Calculated properties

AM05 run on FePtNi2 (space group P-6m2), -2.4% uniaxial strain along [1-100] finished: DOS within ~0.2 eV of E_F = 1.058 states/eV per atom, average Fermi velocity = 3.002 10⁵ m/s, spin polarisation in the vicinity of the Fermi level = -62.37 %, maximum atom-resolved spin moment = 2.646 Bohr magnetons
GGA-PBE run on rock-salt LaSb (space group Fm-3m), +2% biaxial strain in the (001) plane (remark: doubtful) finished: DOS within ~0.2 eV of E_F = 0.124 states/eV per atom